Computed values

compound, symmetry, system, functional, result
ordered In₀.₇₅Ga₀.₂₅P₀.₅As₀.₅, Cm, -, DFT-PBEsol, a-axis length 13.79 Å; b-axis length 4.156 Å; cell length c 7.190 Å; density ρ 5.123 g cm⁻³; ⟨d_NN⟩ 2.478 Å; β (conventional cell) 99.92 °
CuZnO2, R3m, -, DFT (r2SCAN), a-axis length 3.195 Å; cell length c 15.70 Å
ordered Mg₀.₈Zn₀.₂O, R3̄m, -, DFT-PBE, a-axis length 3.018 Å; cell length c 36.91 Å; density ρ 4.151 g cm⁻³; ⟨d_NN⟩ 2.126 Å; avg. distance from Zn to its 6 NNs 2.165 Å
indium gallium arsenide In₂GaAs₃, P3m1, -, DFT-PBE, a-axis length 4.276 Å; cell length c 10.50 Å; density ρ 5.236 g cm⁻³; ⟨d_NN⟩ 2.584 Å; minimum nearest-neighbour distance 2.490 Å
Hf₃GeO₈, P4̄3m, "Zr replacing Hf, Zr doping level: 8.33%", DFT-PBE, a-axis length 5.079 Å; average of the 8 shortest interatomic distances from the doping site 2.237 Å; volumetric strain based on volume per atom 0.133 %
YBaCuFeO₅, P4mm, "N replacing O (5-fold site), N doping level: 20%", DFT-PBEsol, a-axis length 3.864 Å; cell length c 7.329 Å; mean nearest-neighbor distance d_NN of the dopant site 1.699 Å; volumetric strain based on volume per atom -2.190 %
Ga8PAs7, Cm, -, DFT-PBE, a-axis length 13.40 Å; b-axis length 4.044 Å; cell length c 14.00 Å; density ρ 4.948 g cm⁻³; ⟨d_NN⟩ 2.462 Å; β (conventional cell) 100.0 °
ordered Ba₀.₅Sr₀.₅TiO₃, Cm, -, DFT-PBE, a-axis length 5.670 Å; b-axis length 5.650 Å; cell length c 8.009 Å; β (conventional cell) 90.31 °